Simulation summary

Calculations on Nb3N (Pnma) with PBEsol+DMFT at 600 K with a fixed double counting, paramagnetic yield a DMFT spectral gap in the paramagnetic state of 0.0 eV, a DMFT mass enhancement of 1.10, a coefficient of the T-linear electronic heat capacity per formula unit in DMFT of 2.7 mJ/(mol K²), a largest equal-time local moment ⟨m_z²⟩^(1/2) from dynamical mean-field theory (DMFT) of 1.70 μB and a max. long-lived local moment mz (DMFT, PM phase) of 0.06 μB.